| Formula | Space group | Theory | Result |
|---|---|---|---|
| Y3Sc5 | No. 25 | r2SCAN meta-GGA | free-carrier plasma frequency 2.63 eV; √⟨v_F²⟩ 2.80 ×10⁵ m/s; ρ·λ 20.9 ×10⁻¹⁶ Ω m²; ωp,min 1.85 eV; ωp,max 3.27 eV; resistivity–mean free path product along the best axis 14.1 ×10⁻¹⁶ Ω m² |
| Co3Ru | No. 139 | r2SCAN meta-GGA | free-carrier plasma frequency 5.08 eV; √⟨v_F²⟩ 3.93 ×10⁵ m/s; ρ·λ 8.04 ×10⁻¹⁶ Ω m²; ωp,min 4.56 eV; ωp,max 5.31 eV; resistivity–mean free path product along the best axis 7.33 ×10⁻¹⁶ Ω m² |
| YCoRuGa2 | I-4m2 | r2SCAN meta-GGA | free-carrier plasma frequency 2.19 eV; √⟨v_F²⟩ 3.04 ×10⁵ m/s; ρ·λ 33.3 ×10⁻¹⁶ Ω m²; ωp,min 1.52 eV; ωp,max 2.46 eV; resistivity–mean free path product along the best axis 26.8 ×10⁻¹⁶ Ω m² |
| Ti2W2Rh | No. 139 | r2SCAN meta-GGA | free-carrier plasma frequency 3.88 eV; √⟨v_F²⟩ 4.91 ×10⁵ m/s; ρ·λ 17.9 ×10⁻¹⁶ Ω m²; ωp,min 2.34 eV; ωp,max 4.45 eV; resistivity–mean free path product along the best axis 13.3 ×10⁻¹⁶ Ω m² |
| SrPt2SnSb | No. 129 | r2SCAN meta-GGA | free-carrier plasma frequency 4.83 eV; √⟨v_F²⟩ 6.85 ×10⁵ m/s; ρ·λ 15.5 ×10⁻¹⁶ Ω m²; ωp,min 4.19 eV; ωp,max 5.13 eV; resistivity–mean free path product along the best axis 13.3 ×10⁻¹⁶ Ω m² |
| Hf2AsP | No. 194 | r2SCAN meta-GGA | free-carrier plasma frequency 3.11 eV; √⟨v_F²⟩ 5.51 ×10⁵ m/s; ρ·λ 30.5 ×10⁻¹⁶ Ω m²; ωp,min 2.43 eV; ωp,max 3.40 eV; resistivity–mean free path product along the best axis 26.3 ×10⁻¹⁶ Ω m² |
| Zr4RhPd | P4/mmm | r2SCAN meta-GGA | free-carrier plasma frequency 4.04 eV; √⟨v_F²⟩ 4.01 ×10⁵ m/s; ρ·λ 13.2 ×10⁻¹⁶ Ω m²; ωp,min 3.34 eV; ωp,max 4.34 eV; resistivity–mean free path product along the best axis 11.7 ×10⁻¹⁶ Ω m² |
| Sr3Ni6As4P2 | No. 71 | r2SCAN meta-GGA | free-carrier plasma frequency 3.28 eV; √⟨v_F²⟩ 3.44 ×10⁵ m/s; ρ·λ 17.2 ×10⁻¹⁶ Ω m²; ωp,min 2.18 eV; ωp,max 4.36 eV; resistivity–mean free path product along the best axis 9.80 ×10⁻¹⁶ Ω m² |
| Mg6In2N | No. 225 | r2SCAN meta-GGA | free-carrier plasma frequency 5.30 eV; √⟨v_F²⟩ 7.37 ×10⁵ m/s; ρ·λ 13.6 ×10⁻¹⁶ Ω m² |
| YScGa | No. 62 | r2SCAN meta-GGA | free-carrier plasma frequency 2.06 eV; √⟨v_F²⟩ 2.67 ×10⁵ m/s; ρ·λ 33.0 ×10⁻¹⁶ Ω m²; ωp,min 1.61 eV; ωp,max 2.67 eV; resistivity–mean free path product along the best axis 20.6 ×10⁻¹⁶ Ω m² |
| SrRhPtSn2 | No. 129 | r2SCAN meta-GGA | free-carrier plasma frequency 3.89 eV; √⟨v_F²⟩ 5.95 ×10⁵ m/s; ρ·λ 20.2 ×10⁻¹⁶ Ω m²; ωp,min 2.95 eV; ωp,max 4.29 eV; resistivity–mean free path product along the best axis 16.2 ×10⁻¹⁶ Ω m² |
| Au7In2SnSb2 | No. 12 | r2SCAN meta-GGA | free-carrier plasma frequency 5.27 eV; √⟨v_F²⟩ 8.74 ×10⁵ m/s; ρ·λ 16.6 ×10⁻¹⁶ Ω m²; ωp,min 2.81 eV; ωp,max 6.31 eV; resistivity–mean free path product along the best axis 12.2 ×10⁻¹⁶ Ω m² |
| NiPt4Au | No. 123 | r2SCAN meta-GGA | free-carrier plasma frequency 6.64 eV; √⟨v_F²⟩ 6.31 ×10⁵ m/s; ρ·λ 7.69 ×10⁻¹⁶ Ω m²; ωp,min 5.78 eV; ωp,max 7.04 eV; resistivity–mean free path product along the best axis 6.78 ×10⁻¹⁶ Ω m² |
| CaAu2Si | Cmcm | r2SCAN meta-GGA | free-carrier plasma frequency 5.17 eV; √⟨v_F²⟩ 7.37 ×10⁵ m/s; ρ·λ 14.1 ×10⁻¹⁶ Ω m²; ωp,min 4.88 eV; ωp,max 5.49 eV; resistivity–mean free path product along the best axis 13.8 ×10⁻¹⁶ Ω m² |
| ScRh2Sn | No. 123 | r2SCAN meta-GGA | free-carrier plasma frequency 4.32 eV; √⟨v_F²⟩ 5.18 ×10⁵ m/s; ρ·λ 14.8 ×10⁻¹⁶ Ω m²; ωp,min 2.99 eV; ωp,max 6.17 eV; resistivity–mean free path product along the best axis 7.98 ×10⁻¹⁶ Ω m² |
| VNi2Al5 | I4/mmm | r2SCAN meta-GGA | free-carrier plasma frequency 3.81 eV; √⟨v_F²⟩ 4.53 ×10⁵ m/s; ρ·λ 16.4 ×10⁻¹⁶ Ω m²; ωp,min 2.82 eV; ωp,max 4.21 eV; resistivity–mean free path product along the best axis 13.7 ×10⁻¹⁶ Ω m² |
| SrRh3P2 | No. 12 | r2SCAN meta-GGA | free-carrier plasma frequency 2.38 eV; √⟨v_F²⟩ 2.92 ×10⁵ m/s; ρ·λ 27.5 ×10⁻¹⁶ Ω m²; ωp,min 1.37 eV; ωp,max 3.16 eV; resistivity–mean free path product along the best axis 15.2 ×10⁻¹⁶ Ω m² |
| CaAu2Ga2 | No. 139 | r2SCAN meta-GGA | free-carrier plasma frequency 6.37 eV; √⟨v_F²⟩ 8.35 ×10⁵ m/s; ρ·λ 10.7 ×10⁻¹⁶ Ω m²; ωp,min 5.43 eV; ωp,max 6.79 eV; resistivity–mean free path product along the best axis 9.43 ×10⁻¹⁶ Ω m² |
| V2MoFe | No. 123 | r2SCAN meta-GGA | free-carrier plasma frequency 5.63 eV; √⟨v_F²⟩ 5.17 ×10⁵ m/s; ρ·λ 8.77 ×10⁻¹⁶ Ω m²; ωp,min 5.59 eV; ωp,max 5.73 eV; resistivity–mean free path product along the best axis 8.71 ×10⁻¹⁶ Ω m² |
| HfZr3N4 | R-3m | r2SCAN meta-GGA | free-carrier plasma frequency 7.91 eV; √⟨v_F²⟩ 9.56 ×10⁵ m/s; ρ·λ 7.83 ×10⁻¹⁶ Ω m²; ωp,min 7.53 eV; ωp,max 8.09 eV; resistivity–mean free path product along the best axis 7.52 ×10⁻¹⁶ Ω m² |
| Ti2NbFe | P4/mmm | r2SCAN meta-GGA | free-carrier plasma frequency 4.61 eV; √⟨v_F²⟩ 4.21 ×10⁵ m/s; ρ·λ 10.2 ×10⁻¹⁶ Ω m²; ωp,min 3.56 eV; ωp,max 5.05 eV; resistivity–mean free path product along the best axis 8.79 ×10⁻¹⁶ Ω m² |
| Ca2FePdN | P4/mmm | r2SCAN meta-GGA | free-carrier plasma frequency 1.88 eV; √⟨v_F²⟩ 4.48 ×10⁵ m/s; ρ·λ 66.6 ×10⁻¹⁶ Ω m²; ωp,min 1.67 eV; ωp,max 2.23 eV; resistivity–mean free path product along the best axis 54.1 ×10⁻¹⁶ Ω m² |
| Pu2RuAg | P4/mmm | r2SCAN meta-GGA | free-carrier plasma frequency 3.02 eV; √⟨v_F²⟩ 2.75 ×10⁵ m/s; ρ·λ 23.4 ×10⁻¹⁶ Ω m²; ωp,min 2.72 eV; ωp,max 3.16 eV; resistivity–mean free path product along the best axis 20.8 ×10⁻¹⁶ Ω m² |
| Pt2Zn3Sn2 | No. 194 | r2SCAN meta-GGA | free-carrier plasma frequency 5.67 eV; √⟨v_F²⟩ 9.41 ×10⁵ m/s; ρ·λ 14.7 ×10⁻¹⁶ Ω m²; ωp,min 4.34 eV; ωp,max 6.22 eV; resistivity–mean free path product along the best axis 12.3 ×10⁻¹⁶ Ω m² |
| Sr2IrSn2 | C2/m | r2SCAN meta-GGA | free-carrier plasma frequency 2.75 eV; √⟨v_F²⟩ 3.62 ×10⁵ m/s; ρ·λ 26.8 ×10⁻¹⁶ Ω m²; ωp,min 1.68 eV; ωp,max 3.82 eV; resistivity–mean free path product along the best axis 15.0 ×10⁻¹⁶ Ω m² |
| Sc2RuZn3 | No. 194 | r2SCAN meta-GGA | free-carrier plasma frequency 3.89 eV; √⟨v_F²⟩ 3.67 ×10⁵ m/s; ρ·λ 12.6 ×10⁻¹⁶ Ω m²; ωp,min 3.72 eV; ωp,max 4.22 eV; resistivity–mean free path product along the best axis 10.3 ×10⁻¹⁶ Ω m² |
| Ca2NiPdZn | No. 44 | r2SCAN meta-GGA | free-carrier plasma frequency 4.81 eV; √⟨v_F²⟩ 6.21 ×10⁵ m/s; ρ·λ 13.8 ×10⁻¹⁶ Ω m²; ωp,min 4.26 eV; ωp,max 5.52 eV; resistivity–mean free path product along the best axis 10.8 ×10⁻¹⁶ Ω m² |
| Sr6Al2Sn | No. 71 | r2SCAN meta-GGA | free-carrier plasma frequency 1.88 eV; √⟨v_F²⟩ 3.22 ×10⁵ m/s; ρ·λ 54.5 ×10⁻¹⁶ Ω m²; ωp,min 1.26 eV; ωp,max 2.68 eV; resistivity–mean free path product along the best axis 39.1 ×10⁻¹⁶ Ω m² |
| MgFeGa | No. 129 | r2SCAN meta-GGA | free-carrier plasma frequency 5.48 eV; √⟨v_F²⟩ 5.53 ×10⁵ m/s; ρ·λ 10.9 ×10⁻¹⁶ Ω m²; ωp,min 5.15 eV; ωp,max 5.64 eV; resistivity–mean free path product along the best axis 9.53 ×10⁻¹⁶ Ω m² |
| ScIrAs | No. 189 | r2SCAN meta-GGA | free-carrier plasma frequency 2.57 eV; √⟨v_F²⟩ 2.89 ×10⁵ m/s; ρ·λ 25.0 ×10⁻¹⁶ Ω m²; ωp,min 1.56 eV; ωp,max 3.88 eV; resistivity–mean free path product along the best axis 12.9 ×10⁻¹⁶ Ω m² |
| CaCo | R-3m | r2SCAN+rVV10 | free-carrier plasma frequency 2.76 eV; √⟨v_F²⟩ 3.76 ×10⁵ m/s; ρ·λ 27.7 ×10⁻¹⁶ Ω m²; ωp,min 0.37 eV; ωp,max 3.37 eV; resistivity–mean free path product along the best axis 18.6 ×10⁻¹⁶ Ω m² |
| Mg4RhCu3 | No. 123 | r2SCAN meta-GGA | free-carrier plasma frequency 6.33 eV; √⟨v_F²⟩ 7.79 ×10⁵ m/s; ρ·λ 10.0 ×10⁻¹⁶ Ω m²; ωp,min 5.88 eV; ωp,max 6.55 eV; resistivity–mean free path product along the best axis 9.55 ×10⁻¹⁶ Ω m² |